Simulation summary

## ZnMnGa4Se8 (P-4, #81), at 600 K
r²SCAN+rVV10 results
frequency below which heat is carried (50%): 37 cm-1
frequency below which heat is carried (90%): 71 cm-1